{"formula": "Si", "case": "Sn substitutional paired with an interstitial C atom (Sn_Si–C_i), charge -1, spin 1/2, about Cs symmetry, nucleus: Si with 1 C at 1.79 Å, 2 Si at 2.31 Å and 1 Sn at 2.62 Å, 2.67 Å from the atom with the most spin", "xc": "r2SCAN on HSE06 geometries", "remark": "probably depends on the cell's size", "N↑ − N↓ in the atom's Voronoi cell [electrons]": 0.027}
{"formula": "4H-SiC", "sg": "P6_3mc", "case": "Mg-for-Si substitution (Mg_Si), 4H polytype, charge 0, spin 1, on the quasi-cubic site of Si, about Cs symmetry, nucleus: Si with 4 C at 1.85 to 1.90 Å, 3.76 Å from the atom with the most spin, mean of 2 alike", "xc": "hybrid DFT (HSE06)", "N↑ − N↓ in the atom's Voronoi cell [electrons]": 0.004, "l = 0 projected spin population in the atom's PAW sphere [electrons]": -0.003, "PAW-sphere p spin population of the atom [electrons]": -0.001, "d contribution to the site's PAW-sphere spin magnetisation [electrons]": 0.009}